Computed values

At the HSE06 level, TiCu3In4 (space group P4/mmm) shows a mean atomic volume of 17.7 Å³/atom. At the PET-MAD-S 1.6+D3(BJ) (machine-learned potential) level, InAlSb2 (space group P-4m2) (+1.6% biaxial strain in the (001) plane, other dimensions held) shows a lowest Γ-point phonon frequency excluding acoustic modes (imaginary reported as negative) of 43.72 cm-1. According to PBEsol, NbV2Si6 (space group C222) has a compression modulus of 186 GPa. According to PET-MAD-S 1.6 (machine-learned potential), SiGe5P8 (space group Cc, #9) has a formation energy from the elements of 0.12 eV per atom.